Mg8Ti2CO9 (space group R-3m) by r2SCAN, from the optical spectrum => Drude plasma energy ħω_p 2.52 eV
CsCl-type YSb (space group #221) by r2SCAN+rVV10, from the optical spectrum => Drude plasma energy ħω_p 3.79 eV
triclinic K2GeH2 (space group #2), wavelength: 555, thickness: 200 by r2SCAN, from the optical spectrum => Drude plasma energy ħω_p 2.09 eV
rhombohedral Re4W5Ti (space group #166) by r2SCAN, from the optical spectrum => Drude plasma energy ħω_p 4.71 eV
tetragonal NbSiSe (space group #129) by r2SCAN, from the optical spectrum => Drude plasma energy ħω_p 3.72 eV
tetragonal In4ZnAg (space group #97) by r2SCAN, from the optical spectrum => Drude plasma energy ħω_p 8.00 eV
orthorhombic Hg2TeF5 (space group #42) by r2SCAN, from the optical spectrum => Drude plasma energy ħω_p 3.60 eV
1T-RhTe2 by r2SCAN, from the optical spectrum => Drude plasma energy ħω_p 5.53 eV
Sr2RhCd (space group P21/m) by r2SCAN, from the optical spectrum => Drude plasma energy ħω_p 3.16 eV
rhombohedral Al3PtNa2O6 (space group #166) by r2SCAN, from the optical spectrum => Drude plasma energy ħω_p 2.85 eV
tetragonal ZnLa2O2 (space group #139) by r2SCAN, from the optical spectrum => Drude plasma energy ħω_p 3.44 eV
trigonal Al5Ga27Cd7AgN32 (space group #156), wavelength: 555, thickness: 200 by r2SCAN, from the optical spectrum => Drude plasma energy ħω_p 2.21 eV
cubic NbBaO3 (space group #195) by r2SCAN, from the optical spectrum => Drude plasma energy ħω_p 0.36 eV
rhombohedral NbTi2CoS6 (space group #148) by r2SCAN, from the optical spectrum => Drude plasma energy ħω_p 2.32 eV
TiW3 (space group Fm-3m) by r2SCAN, from the optical spectrum => Drude plasma energy ħω_p 7.42 eV
Ba2GeTe (space group Cmcm) by r2SCAN+rVV10, from the optical spectrum => Drude plasma energy ħω_p 1.51 eV
fluorite-type TmH2, wavelength: 555, thickness: 200 by PBEsol, from the optical spectrum => Drude plasma energy ħω_p 4.98 eV
Li3BC2 (space group Cm) by r2SCAN, from the optical spectrum => Drude plasma energy ħω_p 5.29 eV
trigonal Mo4W2Nb3 (space group #164) by r2SCAN, from the optical spectrum => Drude plasma energy ħω_p 6.83 eV
tetragonal BiGa (space group #129) by r2SCAN+rVV10, from the optical spectrum => Drude plasma energy ħω_p 3.81 eV
rhombohedral PdBa2 (space group #166) by r2SCAN, from the optical spectrum => Drude plasma energy ħω_p 2.37 eV
cubic Hf3ON3 (space group #221) by r2SCAN, from the optical spectrum => Drude plasma energy ħω_p 5.29 eV
cubic NiSrH3 (space group #221) by r2SCAN, from the optical spectrum => Drude plasma energy ħω_p 4.90 eV
tetragonal Pb5Po2Te2 (space group #129) by r2SCAN, from the optical spectrum => Drude plasma energy ħω_p 1.89 eV